strontium zirconium ruthenium oxide Sr2ZrRuO6 (Pmna) by DFT (PBE) -> magnetic moment 0.20 μ_B/atom
CdMnSe2 (Cm) by revTPSS -> magnetic moment 0.00 μ_B/atom